First-principles data

According to RPBE//rev-vdW-DF2, the reaction Rh(acac)(CO)2* + O* → Rh(acac)(CO)* + CO2* on Rh(211) precovered with 7.9 O per nm² (1.78 nm² cell, acac: acetylacetonate) (remark: the surface itself rearranges; the layer rearranges into a higher form than its reference, and a lower one may exist; the barrier may be too high, as the path starts above the reactants' lowest state; the barrier may be too low, as DFT didn't follow the whole path; DFT didn't follow the whole path) has an activation barrier from the separately adsorbed reactants of 3.30 eV.